Computed values

Q: What does PBE0-1/3 give for ordered P2Se2.75S0.25 in P1, no. 1 (remark: doubtful: it includes the strain energy of another functional's geometry)?
A: The mixing energy relative to P2S3 and P2Se3 in the P21/c structure is -1.339 meV/atom.